Simulation summary

Ge2SeSO6 [Pm] / PBEsol (remark: doubtful) / harmonic mean of the directional hole effective masses: 1.715 m₀
Al3P2As [I-4m2] / optB88-vdW / harmonic mean of the directional hole effective masses: 0.310 m₀
Ti2Ni2GaP [R3m] / PBE / harmonic mean of the directional hole effective masses: 0.856 m₀ / isotropic shear modulus μ (Hill approximation): 78.56 GPa / VRH Young's modulus: 200.0 GPa / elastic stiffness constant C11: 256.1 GPa / elastic stiffness constant C12: 98.11 GPa
ScInAlN3 [P3m1, No. 156] / LDA / harmonic mean of the directional hole effective masses: 0.705 m₀ / isotropic shear modulus μ (Hill approximation): 134.8 GPa / VRH Young's modulus: 337.5 GPa / elastic stiffness constant C11: 428.2 GPa / elastic stiffness constant C12: 142.6 GPa
trigonal Se [P3_221, No. 154], biaxially strained by +1.6% in the (0001) plane / r²SCAN+D3(BJ) / harmonic mean of the directional hole effective masses: 0.395 m₀ / total energy per atom referenced to zero strain: -0.042 meV atom⁻¹ / average in-plane stress (tensile positive): 0.320 GPa; vs experimental value: unstrained Se (trigonal, P3121): hole mass 1.4 m_e (density-of-states)
Mg3CdGe2Si2N8 [P1, No. 1], using the Mg3ZnGe2Si2N8 cell parameters / PBE / harmonic mean of the directional hole effective masses: 1.183 m₀
CdSn3O4 [P4mm, No. 99], using the MgSn3O4 cell parameters / rev-vdW-DF2 (remark: doubtful: the gap is so narrow that the bands may be inverted) / harmonic mean of the directional hole effective masses: 0.746 m₀
TiSiC2 [P3m1], +2% biaxial strain in the (0001) plane / LDA / harmonic mean of the directional hole effective masses: 4.245 m₀
ordered Cd0.5Zn0.5S [P6_3mc, No. 186] / LDA / harmonic mean of the directional hole effective masses: 0.380 m₀
YAlO3 [Cm] / PBE (remark: doubtful) / harmonic mean of the directional hole effective masses: 1.026 m₀
ordered Hf0.25Zr0.75O2 [Cmmm, No. 65], using the HfTi3O8 cell parameters / PBEsol / harmonic mean of the directional hole effective masses: 1.820 m₀
InGaAl2N4 [P3m1, No. 156] / PBE / harmonic mean of the directional hole effective masses: 0.659 m₀